Simulation summary

vdW-DF3-opt2 run on Sc₈As₃Te₄S (R-3m) finished: D(E) averaged from about 0.4 eV below to about 0.4 eV above E_F = 0.498 states/eV per atom
SevenNet-0 (machine-learned potential) run on SnGe (Cm) finished: average volume per atom = 30.0 Å3/atom
HSE06 run on Ta₂Si (I4/mcm), tungsten dopant on a silicon site (WSi), on 1 of 8 sublattice sites finished: D(E) averaged from about 0.4 eV below to about 0.4 eV above E_F = 0.495 states/eV per atom
PBEsol run on GaZnMg (010) (C2/m), film thickness 8.5 Å (remark: doubtful) finished: D(E) averaged from about 0.2 eV below to about 0.2 eV above E_F = 0.465 states/eV per atom
r2SCAN+SOC run on LaPt3Sb (I4mm), neutral Pt vacancy (9-fold site), 25-atom cell, from the pure elements (remark: doubtful: it includes the strain energy of another functional's geometry) finished: formation energy E_f = 1.72 eV
optPBE-vdW run on SnAg₂Pd₃ (001) (P2/m), film thickness 20.8 Å finished: calculated electronic band gap = 0.00 eV
r2SCAN run on ReMn₃O₆ (010) (P2₁/c), film thickness 10.5 Å (remark: not the ground state; doubtful) finished: total magnetic moment per atom = 1.20 μ_B/atom
HSE06 run on GaMgBa (P4/nmm), indium dopant on a magnesium site (InMg), on 1 of 8 sublattice sites (remark: doubtful: it includes the strain energy of another functional's geometry) finished: energy of substitution = -0.68 eV
r2SCAN+SOC run on Ga₂Zr₂Hf (P4/mbm) finished: D(E) averaged from about 0.4 eV below to about 0.4 eV above E_F = 0.965 states/eV per atom
r2SCAN run on InCu₂Pt₃ (010) (Cmmm), film thickness 6.0 Å finished: D(E) averaged from about 0.2 eV below to about 0.2 eV above E_F = 0.443 states/eV per atom
PET-OMAD-S (machine-learned potential) run on Ti₃Hf₅C₂N₄ (P1) finished: average volume per atom = 12.4 Å3/atom
EV93 run on Y₄LaP₅ (010) (Immm), film thickness 11.4 Å finished: D(E) averaged from about 0.2 eV below to about 0.2 eV above E_F = 0.031 states/eV per atom
SCAN+rVV10 run on LuH₂O₂Cl (010) (P2₁/m), film thickness 6.9 Å finished: IP = 7.53 eV
HSEsol run on WMo4Se10 (Cm), sheet, 1 layer finished: IP = 5.74 eV
PBEsol run on Y₄SnC₂Bi (11-20) (P-6m2), film thickness 7.2 Å finished: calculated electronic band gap = 0.00 eV
PET-OMAD-S (machine-learned potential) run on TaSi₃C₄ (P3m1), nitrogen dopant on a carbon site (NC) (site 3 of 4), on 1 of 16 sublattice sites finished: energy of substitution = -1.17 eV